DFT results

formula, space group, functional, p-type pinning level E_pin − E_VBM [eV], n-type doping limit below the conduction band minimum [eV], larger of the n-type and p-type doping limits [eV]
MgZn4S5, I-4, "the study of doping limits (r2SCAN, against HSE06's band edges)", -0.14, 0.18, 0.18